Calculated properties

| Formula | Space group | Case | Functional | Remark | Result |
|---|---|---|---|---|---|
| a-In–Ga–Zn–O with cation ratio In:Ga:Zn = 5:1:3 | - | Zn atom (bonded to 4 O; 2.58 Å from the defect) at interstitial H (charge -1; as a hydroxyl; nearest metals Zn at 2.6 Å, In at 2.6 Å, Ga at 2.6 Å, Zn at 2.6 Å and Ga at 2.7 Å) | r²SCAN | such values missed their lab check; a learned potential made the glass; it may ionize in a larger cell; metals trap two of the electrons, and in HSE06 such forms are almost never as stable as charge +1; includes a lasting rearrangement of the glass | nuclear quadrupole coupling constant C_Q of ⁶⁷Zn 14.3 MHz; quadrupolar asymmetry parameter ηQ 0.49 |
| gas-phase dissociative ionization e⁻ + Te(tBu)Cl → Te(tBu)⁺ + Cl + 2 e⁻ | - | - | CCSD(T)//ωB97X-D3(BJ) | not checked against measurements | thermochemical threshold at 0 K 10.67 eV |
| gas-phase dissociative electron attachment e⁻ + GaMe2(iPr-amd) → GaMe2 + iPr-amd⁻ | - | iPr-amd: N,N'-diisopropylacetamidinato | B2GP-PLYP-D3(BJ)//ωB97X-D3(BJ) | not checked against measurements | thermochemical threshold at 0 K 2.51 eV |
| one Cl atom replacing one O atom in amorphous Ga-Zn oxide (Ga:Zn atomic ratio 5:1) | - | at an O site with original Ga–O bond lengths of 1.79, 1.88 and 1.91 Å, EF at the CBM, referenced to ½Cl2 and ½O2 | HSE | a learned potential made the glass; not checked against measurements; one site in one model; the ion has left its site, so it's more like an interstitial near a neutral vacancy | charged-state formation energy (q = -1) 2.06 eV |
| reaction Ir(EtCp)(chd)* + O* → Ir(EtCp)* + cyclo[CH(O)CHCH2CH2CHCH]* on Ir(111) precovered with 5.0 O per nm² | - | 1.61 nm² cell, chd: 1,3-cyclohexadiene | harmonic transition-state theory on r2SCAN+rVV10//rev-vdW-DF2 | the same calculation in rev-vdW-DF2 missed its lab check on clean surfaces' barriers; an adsorbed state may be short-lived; the barrier may be too high, as the path starts above the reactants' lowest state; a lower path, on which other bonds change too, may exist; the barrier may be too low, as DFT didn't follow the whole path; the path may rise further; only an estimate, as no saddle converged; may be too fast, as any rise to the separated fragments isn't counted | lg(kf/s⁻¹) at 200 °C, site-normalised, unit coverages -11.0; lg(kf/s⁻¹) at 300 °C, site-normalised, unit coverages -6.8; lg(kf/s⁻¹) at 400 °C, site-normalised, unit coverages -3.8 |
| the aqueous cleavage of the Si-Si bond of SiH2(SiH3)-SiH3 (a cluster model of silicon) by HF | - | 4 further explicit waters, etchant at 1 mol/L, direct path with no adduct | LC-ωPBE-D3(BJ)/SMD//B3LYP-D4 | this method missed its lab check | free energy of the pre-reaction complex with respect to the isolated reactants at 25 °C 29.4 kJ/mol; free-energy barrier from the separated reactants for Si–F bond formation and Si–Si bond cleavage with 3 hydrogen transfers at 25 °C 120.9 kJ/mol; Gibbs free energy of the product complex relative to the separated reactants at 25 °C -30.5 kJ/mol |
| zinc(II) oxide (ZnO) | - | vanadium substitutional on Zn, spin state with total moment 0 μB for defect charge +3 and 1 μB for defect charge +2 | HISS | such values missed their lab check | vertical emission energy for radiative capture of an electron by the defect in charge state +3 1.43 eV; vertical hole photoionization energy of the defect in charge state +3 2.03 eV |
| the gas-phase ligand exchange TaH3Br2 + AlH3 → TaH4Br + AlH2Br | - | - | ωB97X-D3(BJ) | - | d(Ta-Br) for the reacting bond of reactant 1 2.40 Å; Mayer bond order of the first reactant's reacting tantalum–bromine bond 1.21; first reactant's Hirshfeld charge on tantalum 0.46 e; Al–H interatomic distance for the bond undergoing reaction in the second reactant 1.59 Å; MBO of the reacting Al–H bond in reactant 2 0.95; Hirshfeld charge on Al in the second reactant 0.49 e |
| the reaction MoCp2Cl2* + Zn* → MoCp2Cl* + ZnCl* on Mo(110) | - | - | harmonic transition-state theory on RPBE//rev-vdW-DF2 | the barrier may be far too high, as the path may not begin at the reactant's lowest pose; DFT didn't follow the whole path | lg(kf/s⁻¹) at 200 °C, site-normalised, unit coverages -0.8; lg(kf/s⁻¹) at 300 °C, site-normalised, unit coverages 1.6; lg(kf/s⁻¹) at 400 °C, site-normalised, unit coverages 3.4 |
| Nb(CH3O)5···HCl precursor complex on the gas-phase protolysis pathway to Nb(CH3O)4Cl + CH3OH | - | spin-zero state | PBE0-D3(BJ)//ωB97X-D3(BJ) | not checked against measurements | ΔH_298 with respect to the isolated reactants -33.3 kJ/mol |
| HfZrO4 | Pc | W on Hf's site next to Y on Zr's site, an ordered alloy, in its lowest form at each charge | r²SCAN | the supercell may bias an open shell's anisotropy; not checked against measurements | lowest eigenvalue of the elastic dipole tensor in charge state 0 (positive for lattice expansion) 1.5 eV; intermediate eigenvalue of the elastic dipole tensor in charge state 0 (positive for lattice expansion) 2.9 eV; largest principal value of the elastic dipole tensor in charge state 0 (positive for lattice expansion) 6.0 eV |
| β-gallium(III) oxide | C2/m | Fe–Hf defect pair (Fe(Ga)–Hf(Ga)), charge +1, spin 5/2, on the Ga site with 6 O at a mean 2.00 Å and the Ga site with 6 O at a mean 2.00 Å, about C1 symmetry, nucleus: O with 3 Ga at 1.87 to 2.09 Å and 1 Fe at 2.05 Å, 2.05 Å from the atom with the most spin | HSE | - | principal component of A(¹⁷O) with the smallest absolute value -7.60 MHz; principal component of A(¹⁷O) with the second-largest magnitude -7.81 MHz; largest-magnitude principal value of the ¹⁷O hyperfine tensor -16.4 MHz; A_iso^core(¹⁷O) 2.36 MHz |